Compound; Space group; Functional; Remark; ΔH_mix relative to ScIr (Pm-3m) and AlIr (Pm-3m) [meV per atom]
ScAlIr2; P4/mmm, No. 123; GGA-PBEsol; doubtful: the cell and its end members may not have kept one structure; -1.028